First-principles data

We ran DFT-LDA on a neutral O interstitial in Mg2Rh (Cmcm) (36-atom cell) and found that its mean density of states in a window of roughly ±0.4 eV centred on EF is 0.310 states/eV per atom.